DFT results

Within GGA-PBEsol, orthorhombic Hf4Sc2FeSb2 (Amm2) is found to have a cell volume per atom of 20 Å³ per atom.